DFT results

crystal  symmetry  system  lab value  method  result
trigonal FeGa₂S₄  -  two-dimensional (2D) nanosheet, 2 ML  -  rev-vdW-DF2  electron work function 4.5 eV
TiPtSiGe  Pmn2₁  (100) slab, 3.7 Å slab  -  PET-OMAD-S (machine-learned potential)  E_surf 1.4 J/m²
3R graphite (C)  -  two-dimensional (2D) nanosheet, 4 ML  -  vdW-DF  cleavage energy 0.7 J/m²
BaAg2SnS4  I222  -  band gap = 1.88 eV (orthorhombic, single crystal)  HSE06@PBE  theoretical bandgap 1.4 eV